Simulation summary

Formula & System & Theory & Remark & Outward kinetic energy left to the AlF once it has escaped (estimated after a recoil of 9.413 eV) [eV] & Outward kinetic energy left to the AlF once it has escaped (estimated after a recoil of 9.872 eV) [eV] \\
\hline
initially bare Al(111), then modified (added F: 7.3 per nm²) & recoil ejection of AlF from the surface, kick along the outward normal to the group AlF as a whole, which has 3 Al-F bonds to the surface and whose Al lies 1.58 Å below the highest atom, 0.83 nm² cell at 0 K & r²SCAN molecular dynamics & not checked against measurements & 0.48 & 1.48 \\